- cubic In2O3, Cu substitutional on In (CuIn), in its lowest form at each charge: HSE (remark: the supercell may bias an open shell's anisotropy; its two charges lie on unlike sites or axes; not checked against measurements) thermodynamic transition level ε(0/-1) relative to the valence band maximum at a hydrostatic volumetric strain of -1.5% 1.745 eV, thermodynamic transition level ε(0/-1) relative to the valence band maximum at a hydrostatic volumetric strain of +1.5% 1.560 eV, ε(0/-1) − E_VBM at -2% (001) biaxial strain, lowest-energy orientation 1.721 eV, ε(0/-1) − E_VBM at +2% (001) biaxial strain, lowest-energy orientation 1.449 eV, (0/-1) charge transition level above the VBM at -1% strain under uniaxial stress along [110], most favorable defect orientation 1.632 eV, (0/-1) charge transition level above the VBM at +1% strain under uniaxial stress along [110], most favorable defect orientation 1.599 eV
- wurtzite AlN (space group P63mc), Ni on Al's site, in its lowest form at each charge: HSE (remark: not checked against measurements) thermodynamic transition level ε(-1/-2) relative to the valence band maximum at a hydrostatic volumetric strain of -1.5% 4.810 eV, thermodynamic transition level ε(-1/-2) relative to the valence band maximum at a hydrostatic volumetric strain of +1.5% 4.732 eV, CTL (-1/-2) referenced to the valence band edge, -2% in-plane biaxial strain on (001) 4.984 eV, CTL (-1/-2) referenced to the valence band edge, +2% in-plane biaxial strain on (001) 4.505 eV, (-1/-2) charge transition level above the VBM at -1% strain under uniaxial stress along [100], most favorable defect orientation 4.827 eV, (-1/-2) charge transition level above the VBM at +1% strain under uniaxial stress along [100], most favorable defect orientation 4.732 eV
- β-Ga2O3 (space group C2/m, no. 12), Au substitutional on Ga (AuGa), in its lowest form at each charge: HSE (remark: the supercell may bias an open shell's anisotropy; not checked against measurements) thermodynamic transition level ε(+1/0) relative to the valence band maximum at a hydrostatic volumetric strain of -1.5% 2.028 eV, thermodynamic transition level ε(+1/0) relative to the valence band maximum at a hydrostatic volumetric strain of +1.5% 1.940 eV, CTL (+1/0) referenced to the valence band edge, -2% in-plane biaxial strain on (001) 2.083 eV, CTL (+1/0) referenced to the valence band edge, +2% in-plane biaxial strain on (001) 1.776 eV, thermodynamic transition level ε(+1/0) relative to the valence band maximum, uniaxial stress along [100] giving -1% strain 1.980 eV, thermodynamic transition level ε(+1/0) relative to the valence band maximum, uniaxial stress along [100] giving +1% strain 1.986 eV
- c-Si, Fe at a substitutional site (FeSi), in its lowest form at each charge: HSE (remark: the spin is unsure) thermodynamic transition level ε(0/-1) relative to the valence band maximum at a hydrostatic volumetric strain of -1.5% 0.412 eV, thermodynamic transition level ε(0/-1) relative to the valence band maximum at a hydrostatic volumetric strain of +1.5% 0.396 eV, ε(0/-1) − E_VBM at -2% (001) biaxial strain, lowest-energy orientation 0.440 eV, ε(0/-1) − E_VBM at +2% (001) biaxial strain, lowest-energy orientation 0.364 eV, (0/-1) charge transition level above the VBM at -1% strain under uniaxial stress along [110], most favorable defect orientation 0.406 eV, (0/-1) charge transition level above the VBM at +1% strain under uniaxial stress along [110], most favorable defect orientation 0.384 eV